Formula; Case; Functional; Remark; Result
CF3C(O)CC(O)CF(O)O* → CF3C(O)CCO* + OCFO* on Cu(111); -; RPBE//rev-vdW-DF2; -; energy barrier for the surface reaction from the adsorbed initial state 0.33 eV
*CH3CHC → *CH2CHC + *H on RuAl(100) (Al-terminated); -; RPBE//rev-vdW-DF2; -; energy barrier for the surface reaction from the adsorbed initial state 1.38 eV
dissociation step *CH2CH → *CH2 + *CH on the (110) facet of RhAl terminated by both Al and Rh; -; optB88-vdW//rev-vdW-DF2; "the same calculation in rev-vdW-DF2 missed its lab check; the saddle has no imaginary mode on a rigid slab"; energy barrier for the surface reaction from the adsorbed initial state 1.56 eV
AlCl* → Al* + Cl* step on the (110) surface of CoAl with mixed Al/Co termination; -; optB88-vdW//rev-vdW-DF2; the same calculation in rev-vdW-DF2 missed its lab check; "energy barrier for the surface reaction from the adsorbed initial state 1.00 eV; energy of the activated complex relative to the reactant in the gas phase -1.92 eV"
dissociation step *Ti(HBr)(NH)Br2 → *Ti(NH)Br2 + *HBr on the (100) facet of TiN terminated by both N and Ti; -; RPBE//rev-vdW-DF2; "freeing the products takes more than this barrier; a reactant or product has no intact minimum; the top lies below the separated reactants or products"; energy barrier for the surface reaction from the adsorbed initial state -0.05 eV
dissociation of adsorbed Ta(CO)3 into adsorbed Ta(CO)2 and CO on the Si-terminated TaSi2(10-12) surface; -; RPBE//rev-vdW-DF2; -; energy barrier for the surface reaction from the adsorbed initial state 0.47 eV
elementary step AlHI* → AlH* + I* at the Al/Sc-terminated (111) surface of Al3Sc; -; optB88-vdW//rev-vdW-DF2; the same calculation in rev-vdW-DF2 missed its lab check; energy barrier for the surface reaction from the adsorbed initial state 0.11 eV
reaction Ir(acac)(CO)2* → Ir(acac)(CO)* + CO* on Si-terminated IrSi(011) (axes b < a < c); acac: acetylacetonate; optB88-vdW//rev-vdW-DF2; "the same calculation in rev-vdW-DF2 missed its lab check; the saddle has no imaginary mode on a rigid slab"; "energy barrier for the surface reaction from the adsorbed initial state 0.34 eV; energy of the activated complex relative to the reactant in the gas phase -2.31 eV"
*Al(CH3)I → *Al(CH3) + *I on Al3Ti(110) (Al-terminated); -; rev-vdW-DF2; "this method missed its lab check; the top lies below the separated reactants or products"; energy barrier for the surface reaction from the adsorbed initial state 0.04 eV
H loss from adsorbed NH3 to give NH2* and H* on Rh(111) after preadsorption of 1.9 C5H5 per nm²; 1.57 nm² surface supercell; rev-vdW-DF2; this method missed its lab check on clean surfaces' barriers; "energy barrier for the surface reaction from the adsorbed initial state 1.27 eV; reverse activation energy relative to the separately adsorbed products 1.19 eV; energy of the activated complex relative to the reactant in the gas phase 0.38 eV"
dissociation of adsorbed SiHBr3 into SiBr3* and H* on Si-terminated t-WSi2(112) (tetragonal); -; r²SCAN+rVV10//rev-vdW-DF2; the same calculation in rev-vdW-DF2 missed its lab check; "energy barrier for the surface reaction from the adsorbed initial state 0.44 eV; energy of the activated complex relative to the reactant in the gas phase -0.08 eV"
loss of one H atom from adsorbed CH2CH to the surface, forming C2H2* and H*, on Al-terminated CuAl2(001) (θ phase); -; optB88-vdW//rev-vdW-DF2; the same calculation in rev-vdW-DF2 missed its lab check; energy barrier for the surface reaction from the adsorbed initial state 1.17 eV
SiH2F* → SiHF* + H* step on the Si-terminated PtSi(011) slab (axes b < a < c); -; rev-vdW-DF2; this method missed its lab check; energy barrier for the surface reaction from the adsorbed initial state 0.42 eV
reaction Ru(C2H5)Cp(CO)* → RuCp(CO)* + C2H5* on Ru(0001); -; r²SCAN+rVV10//rev-vdW-DF2; the same calculation in rev-vdW-DF2 missed its lab check; energy barrier for the surface reaction from the adsorbed initial state 0.33 eV
*SiHCl → *SiCl + *H on CoSi2(111) (Si-terminated); -; rev-vdW-DF2; this method missed its lab check; energy barrier for the surface reaction from the adsorbed initial state 0.88 eV
the reaction SiClF* → SiF* + Cl* on Si-terminated Mo3Si(110); -; r²SCAN+rVV10//rev-vdW-DF2; the same calculation in rev-vdW-DF2 missed its lab check; energy barrier for the surface reaction from the adsorbed initial state 0.46 eV
reaction Ru(cyclo[CCHCHCHCHCH])(chd)* → Ru(chd)* + cyclo[CCHCHCHCHCH]* on Ru/Si-terminated CsCl-type RuSi(110); chd: 1,3-cyclohexadiene; rev-vdW-DF2; this method missed its lab check; energy barrier for the surface reaction from the adsorbed initial state 0.87 eV
reaction SiClCH3* → CH3* + SiCl* on Si-terminated MnP-type RhSi(011) (axes b < a < c); -; RPBE//rev-vdW-DF2; -; energy barrier for the surface reaction from the adsorbed initial state 0.93 eV
reaction Mo(CH2CHCH2)Cp(CO)2* → Mo(CH2CHCH2)(CO)2* + (Cp)* on Mo(110) precovered with 4.6 NH per nm²; 1.75 nm² surface supercell; rev-vdW-DF2; "this method missed its lab check on clean surfaces' barriers; a lower path may have been missed; only an estimate, as no saddle converged; DFT didn't follow the whole path"; "energy barrier for the surface reaction from the adsorbed initial state 2.17 eV; energy of the activated complex relative to the reactant in the gas phase -2.60 eV"
reaction chain-C6* → CCCCC* + C* on Al/Ni-terminated NiAl(110); chain-C6: a chain of bare carbon atoms; rev-vdW-DF2; this method missed its lab check; energy barrier for the surface reaction from the adsorbed initial state 1.46 eV
CHCHCHC* dissociation to CHCHC* and CH* on the mixed Ni/Si termination of NiSi(010) (b < a < c setting); -; rev-vdW-DF2; "this method missed its lab check; the surface itself rearranges"; energy barrier for the surface reaction from the adsorbed initial state 1.78 eV
the reaction MoO2N* → MoON* + O* on Mo/N-terminated β-Mo2N(001); -; optB88-vdW//rev-vdW-DF2; the same calculation in rev-vdW-DF2 missed its lab check; energy barrier for the surface reaction from the adsorbed initial state 1.09 eV
reaction CCCC* → 2 C2* on Si-terminated C54-TiSi2(111); -; r²SCAN+rVV10//rev-vdW-DF2; "the same calculation in rev-vdW-DF2 missed its lab check; the surface itself rearranges"; energy barrier for the surface reaction from the adsorbed initial state 1.14 eV
dissociation step *CH2NCH2 → *CH2N + *CH2 on the (100) facet of HfN terminated by both Hf and N; -; r²SCAN+rVV10//rev-vdW-DF2; "the same calculation in rev-vdW-DF2 missed its lab check; the program warned about an electronic state"; energy barrier for the surface reaction from the adsorbed initial state 0.84 eV